DFT results

Compound  Symmetry  Theory  Remark  Energy of mixing from BeHF and MgHF in the I212121 structure [meV/atom]
MgBeH2F2  C2  PBEsol  doubtful: the cell and its end members may not have kept one structure  -9.847